Calculated properties

gas-phase reaction AlMe2(OtBu) → AlMe2 + OtBu by a collision-limit estimate on ωB97M(2)//PBE0-D3(BJ) (remark: not checked against measurements) -> upper limit of log10 k∞ (k∞ in s⁻¹) at 200 °C -35.9, upper limit of log10 k∞ (k∞ in s⁻¹) at 300 °C -26.3, upper limit of log10 k∞ (k∞ in s⁻¹) at 400 °C -19.5
reaction Ir(Cp)* + H* → Ir* + CpH* on Ir(211) by r2SCAN+rVV10//rev-vdW-DF2 (remark: this method puts whole depositions too far uphill) -> ΔE$_{rxn}$ (species adsorbed separately) 0.32 eV
W(NtBu)2(NMe2)2 adsorbed on Si0.5Ge0.5(100)-(2×1), with one Cl on each dimer atom, coverage 0.41 per nm², intact by r2SCAN+rVV10 (remark: the gap nearly closes, so it's sensitive to the cell and method; one random arrangement of the alloy) -> shortest nonbonded H···Cl distance between adsorbate H and surface Cl 2.85 Å
hydrogen-containing amorphous carbon (36 at.% H, cell formula C$_{96}$H$_{54}$), one CO molecule, at one cell's bottleneck, centred 1.75 Å from the nearest atom of the undisturbed glass, closest contact O to H 1.78 Å, at the transition state by r2SCAN+rVV10 (remark: the glass is a bond-switching model; for the intact gas, which may also react with the glass) -> highest harmonic frequency from the guest-only partial Hessian 1980 cm-1, harmonic wavenumber ν̃ of the 2nd highest guest mode in a rigid glass matrix 480 cm-1, 3rd highest harmonic frequency from the guest-only partial Hessian 390 cm-1, 4th highest guest harmonic frequency in the frozen-host approximation 330 cm-1, 5th highest guest harmonic frequency in the frozen-host approximation 220 cm-1
Au (Fm$\bar{3}$m), off-center substitutional O at the Au site by RPBE (remark: not checked against measurements) -> formation energy above that of the most favorable O site 0.02 eV
gas-phase electron-impact dissociative ionization HNCO + e⁻ → O⁺ + HNC + 2e⁻, parent molecule: isocyanic acid by PBE0-D3(BJ)//ωB97X-D3(BJ) -> E$_{th}$ (thermochemical, 0 K) 19.83 eV
Si-I, complex of substitutional Ga and an interstitial C atom, net spin 1 μB at charge 0 and 0 μB at charge -1, in a metastable form at charge 0 by HISS (remark: such barriers missed their lab check, and real ones can be far lower) -> classical electron capture barrier at charge 0 from the configuration coordinate diagram 0.30 eV, E$_b$ (Marcus), electron capture, q = 0 0.28 eV, ΔE$_b$ for h⁺ capture (Marcus), initial charge state -1 1.03 eV
methyl-functionalized amorphous SiO$_2$ (model of SiOCH) with 2.8 Si-CH$_3$/nm² and 1.4 OH/nm², reaction C2H3O2* + H2 → AcOH + H* at a full inhibitor layer of acetic acid (bound by AcOH + OH* → C2H3O2* + H2O; 0.7 per nm²), 1.45 nm² cell by optB88-vdW//r2SCAN+rVV10 (remark: r2SCAN+rVV10 missed its lab check on layers' densities and losses; one patch of a glass that a learned potential made; the slab may have a lower form) -> activation barrier relative to the adsorbed state 1.53 eV, ΔE‡ relative to the separated reactants 1.42 eV, E(adsorbed products) − E(separated reactants) 0.51 eV, net reaction energy with reactants and products at infinite separation 1.07 eV, reaction energy for desorption of the gaseous product 0.56 eV
Al7BN8 (Cm), Mo on B's site, an ordered alloy by DD-RSH-CAM -> d$_{NN}$(Mo–N) at q = +3 1.85 Å, Mo off-site displacement, q = +3 0.11 Å, d$_{NN}$(Mo–N) at q = +2 1.88 Å, Mo off-site displacement, q = +2 0.18 Å, d$_{NN}$(Mo–N) at q = +1 1.98 Å, Mo off-site displacement, q = +1 0.25 Å
one Li atom on free-standing monolayer 1T-PtS2 with two S vacancies, one in each face and as close as they can be by r2SCAN+rVV10 (remark: this method missed its lab check; the empty opening is metastable) -> E$_b$ at the lowest-energy site, relative to the free atom (positive = bound) 3.21 eV, energy of the transition state for crossing the sheet, with the free atom as zero -1.68 eV, lowest-energy-site energy with respect to bulk lithium -1.59 eV, energy of the penetration transition state referenced to bulk Li -0.06 eV, energy change from an adatom on the pristine sheet to the most stable site -0.98 eV, relative energy of the pass-through transition state (zero: adatom on pristine sheet) 0.55 eV
amorphous gallium zinc oxide with an atomic Ga:Zn ratio of 2:1, O atom (bonded to 1 Ga and 3 Zn; 3.37 Å from the defect) at interstitial H (charge +1; as a hydroxyl; nearest metals Ga at 2.4 Å, Ga at 2.5 Å, Zn at 2.8 Å, Zn at 2.9 Å and Zn at 3.3 Å) by LAK on r2SCAN geometries (remark: such values missed their lab check; a learned potential made the glass; includes a lasting rearrangement of the glass) -> ¹⁷O quadrupolar coupling constant C_Q 2.43 MHz
wurtzite Al0.67Sc0.33N with Y on 2.08% of the cation sites, stress-free, one quasi-random Al31Sc16YN48 cell by LDA (remark: the same calculation in r2SCAN+rVV10 missed its lab check) -> squared thickness-mode coupling factor k_t² 27.0 %
P at the coincidence interface of Mo(110) with Ta-terminated WC-type TaN(0001), one solute atom per 1.05 nm², matched at 15:14 surface cells, rotated by 0.4°, TaN strained by 1.4% and -0.7% by RPBE (remark: not checked against measurements; an idealized interface, with no sites tried inside the TaN) -> min E$_{seg}$ vs. substitutional solute in bulk Mo (E$_{seg}$ < 0: segregation favored) -0.57 eV
tetragonal (P42/nmc) HfO$_2$ doped with 25 at.% Zr (cation basis), stress-free, one quasi-random Hf24Zr8O64 cell by r2SCAN+rVV10 (remark: this method missed its lab check; functionals disagree widely) -> mean strain-clamped static permittivity, electronic plus ionic 68.9, lowest principal static dielectric constant at constant strain 17.2, middle principal static relative permittivity at fixed strain 92.6, highest principal component of the static clamped-strain permittivity 96.9
Ge (Fd-3m), interstitial Cu at the 90° Shockley partial, Burgers vector 1/6⟨112⟩, line along ⟨110⟩, glide plane (111), core structure: glide set, with the double-period reconstruction, one defect per 16.1 Å of line by HSE06 on r2SCAN geometries (remark: the same calculation in r2SCAN missed its lab check in Si; an electronic state is unsure) -> E$_b$ to the dislocation (E$_b$ > 0 attractive), E$_F$ − E$_{VBM}$ = 0.04 eV 0.49 eV, E$_b$ to the dislocation (E$_b$ > 0 attractive), E$_F$ − E$_{VBM}$ = 0.61 eV 0.95 eV
wurtzite CoO(0001) with 5.7 bridging OH per nm² (a model of native cobalt oxide), bis(ethylcyclopentadienyl)ruthenium adsorbed on a full inhibitor layer of acetic acid (bound by AcOH + OH* → C2H3O2* + H2O; 5.7 per nm²), 1.40 nm² cell by HSE06-D3(BJ)//r2SCAN+rVV10 (remark: not checked against measurements) -> energy change on adsorption of the intact molecule (negative if bound) -0.64 eV
amorphous Al2O3 with 7.2 OH per nm², reaction WF6 → WF5* + F* at a full inhibitor layer of bis(dimethylamino)dimethylsilane (bound by SiMe2(NMe2)2 + H* → SiC4H12N* + C2H7N; 1.8 per nm²), less one molecule per cell,, 1.11 nm² cell, gas at 10 Pa by transition-state theory on rev-vdW-DF2//r2SCAN+rVV10 (remark: not checked against measurements; from a constrained structure, not a true saddle; one patch of a glass that a learned potential made; other bonds change too; the product can fall back, so it assumes a further step that takes 1 s; the slab has a lower form; the top may be a constrained point on the way into the layer; with estimated vibrations) -> lg(r$_{net}$ / s⁻¹) per site, competing pathways excluded, T = 250 °C -0.2, lg(r$_{net}$ / s⁻¹) per site, competing pathways excluded, T = 400 °C -1.4, lg(r$_{net}$ / s⁻¹) per site, competing pathways excluded, T = 550 °C -3.5
(001)-oriented polar orthorhombic Hf$_{0.5}$Zr$_{0.5}$O$_2$ (space group Pca2_1) between short-circuited (110)-oriented molybdenum electrodes, 8 cation planes thick, ordered alloy, at +2% biaxial strain, bcc Mo strained to fit the film, abrupt single-domain model, polarization counted from cubic fluorite by LDA on r2SCAN+rVV10 geometries (remark: the same calculation in HSE06 missed its lab check) -> electron injection barrier at the electrode from which the polarization points away 1.26 eV, electron barrier Φ$_e$ at the interface with positive bound polarization charge 1.17 eV, p-type SBH (polarization away from the interface) 2.71 eV, hole SBH at the interface on the head side of the polarization vector 2.80 eV
a free-standing (101) film of 4 cation layers cut from polar orthorhombic (Pca21) Hf0.5Zr0.5O2, polar axis c, Hf and Zr in alternate planes, 1×2 cell, with 1 × (O²⁻ added on the positive face and O²⁻ taken off on the negative face) per 74 Å² cell by r2SCAN on r2SCAN+rVV10 geometries (remark: not checked against measurements; it may have no barrier to the lower form; only metastable) -> surface formation energy (mean of both faces) 1.80 J/m^2, energy with respect to the bulk monoclinic (P21/c) phase 1088.4 meV per cation, ΔE per added surface charge pair vs. the bare slab (ΔE < 0 is favorable) -0.324 eV, E$_{vac}$ at the face with positive polarisation charge referenced to E$_{vac}$ at the face with negative polarisation charge 0.17 eV
sinoite (Si$_2$N$_2$O), Si vacancy, net spin 0 μB at charge 0 and 1 μB at charge -1, in a metastable form at charge 0 by r2SCAN (remark: a lower electronic state was found; one charge is never the lowest (negative U)) -> configuration-coordinate difference ΔQ between the q = 0 and q = -1 equilibrium geometries 1.90 amu^½ Å, maximum atomic displacement between charge states 0 and -1 0.16 Å
one Mo adatom on the Co(0001) surface biaxially compressed by 1.5% by transition-state theory on r2SCAN+rVV10 with RPBE's prefactor (remark: not checked against measurements) -> single-path hopping rate in the most favourable direction at 25 °C 1.2e+09 s⁻¹, single-path hopping rate in the most favourable direction at 100 °C 5.7e+09 s⁻¹, single-path hopping rate in the most favourable direction at 250 °C 3.5e+10 s⁻¹, single-path hopping rate in the most favourable direction at 400 °C 9.4e+10 s⁻¹
c-In$_2$O$_3$, Cu-on-In substitution, charge -1, spin 1/2, on the In site with 6 O at a mean 2.19 Å, about C2 symmetry, nucleus: In with 6 O at 2.13 to 2.23 Å, 3.72 Å from the atom with the most spin, mean of 2 alike by DD-PBE0 on HSE06 geometries (remark: the isotropic part lacks core polarization) -> A$_{iso}$(¹¹⁵In) -3.87 MHz, anisotropic ¹¹⁵In hyperfine interaction constant b (A∥ = a + 2b) 1.16 MHz
the gas-phase ligand exchange GeCl4 + SiH2I2 → GeCl3I + SiH2ClI by transition-state theory with Eckart tunneling on ωB97M-V//ωB97X-D3(BJ) (remark: not checked against measurements) -> log10 of the fraction of collisions leading to reaction at 100 °C (high-pressure limit) -26.3, log10 of the fraction of collisions leading to reaction at 200 °C (high-pressure limit) -21.9, log10 of the fraction of collisions leading to reaction at 300 °C (high-pressure limit) -19.0, log10 of the fraction of collisions leading to reaction at 400 °C (high-pressure limit) -17.0
amorphous In-Ga-Zn oxide (In:Ga:Zn = 5:1:3), O atom (neighbours In at 2.08 Å (which has 5 O), In at 2.16 Å (6 O), In at 2.19 Å (5 O), In at 2.33 Å (6 O); 2.54 Å from the defect) at an O vacancy (charge 0; the missing O was bonded to 3 In and 1 Zn; nearest metals Zn at 1.6 Å, In at 2.0 Å, In at 2.2 Å, In at 2.4 Å and In at 3.6 Å) by HSE06 ΔSCF on r2SCAN geometries (remark: not checked against measurements; a learned potential made the glass; it may ionize in a larger cell) -> ΔBE(O 1s) relative to the O mean in the defect-free film 0.03 eV
the gas-phase dissociative ionization e⁻ + c-C3F6O → C3F5O (SMILES FC(F)(F)[C]1OC1(F)F) + F⁺ + 2 e⁻, parent molecule: hexafluoropropylene oxide by ωB97M-V//ωB97X-D3(BJ) -> E$_{th}$ (thermochemical, 0 K) 22.52 eV
AlN(0001), with NH2 on three in four of the top Al atoms and NH3 on the rest, carrying the product of N-H* + MoOCl4 → N-MoOCl3* + HCl, reaction MoOCl3* + H2 → MoHCl3(OH)*, 1.00 nm² cell by r2SCAN+rVV10 (remark: not checked against measurements; the polar slab has an unscreened field; the precursor's own reaction is doubtful; the reference surface relaxed to a lower form) -> activation barrier relative to the adsorbed state 2.00 eV, ΔE‡ relative to the separated reactants 1.93 eV, E(adsorbed products) − E(separated reactants) 0.58 eV
one Cs atom on free-standing monolayer h-BN with a six-atom hole (one ring) whose 6 rim atoms each carry one H, where it lands by r2SCAN+rVV10 (remark: this method missed its lab check) -> out-of-plane distance from the centre plane of the sheet 3.22 Å
Al(N(CH$_3$)$_2$)2F adsorbed on the Al-terminated RuAl(100) surface by r2SCAN+rVV10//rev-vdW-DF2 (remark: the same calculation in rev-vdW-DF2 missed its lab check on binding energies) -> adsorption free energy in the harmonic approximation at 200 °C and 10 Pa -2.09 eV, adsorption free energy in the harmonic approximation at 300 °C and 10 Pa -1.76 eV, adsorption free energy in the harmonic approximation at 400 °C and 10 Pa -1.44 eV
Pca2₁ ZrO$_2$ with 6.25% Y on cation sites and 3.12% F on anion sites, stress-free, one quasi-random Zr30Y2O62F2 cell, single domain, axis 1 the long one and 3 along the polarization as counted from fluorite by LDA (remark: not checked against measurements) -> piezoelectric tensor component e$_{33}$ -1.66 C/m², piezoelectric tensor component e$_{31}$ -1.11 C/m², piezoelectric tensor component e$_{32}$ -1.62 C/m², piezoelectric tensor component e$_{15}$ -0.17 C/m², piezoelectric tensor component e$_{24}$ 0.75 C/m²
monoclinic Ga$_2$O$_3$, interstitial N atom, charge 0, at a 3-fold site of O, C1 symmetry by PBEsol at r2SCAN's lattice -> bond length r(N–O) in the defect centre 1.324 Å
gaseous InCl2(OCH2CF3), name: dichloro(2,2,2-trifluoroethoxo)indium by ωB97M-V//ωB97X-D3(BJ) (remark: not checked against measurements) -> VIE 10.86 eV, adiabatic ionization potential 9.87 eV, vertical electron affinity (VEA) 0.70 eV, AEA 2.36 eV, vertical detachment energy of the anion 3.56 eV
(111)-oriented SrTiO$_3$/CaZrO$_3$ perovskite superlattice, 3 and 1 cation planes in turn, stress-free, space group R3, pseudocubic axes a ≤ b ≤ c, single domain at 0 K and fixed strain by PBEsol (remark: the same calculation in r2SCAN+rVV10 missed its lab check; the cell is polar, so this may be a frozen ferroelectric's response; omits the quantum motion that keeps real SrTiO3 non-polar) -> ε$_r$ (E ⊥ layers, between ±1 MV/cm) 63.8, polarization induced by 1 MV/cm (normal to the layers, in the stiffer sense) 4.82 μC/cm², energy density stored at 1 MV/cm (normal to the layers, in the stiffer sense) 2.33 J/cm³, polarization induced by 1 MV/cm (normal to the layers, in the softer sense) 6.31 μC/cm², energy density stored at 1 MV/cm (normal to the layers, in the softer sense) 3.34 J/cm³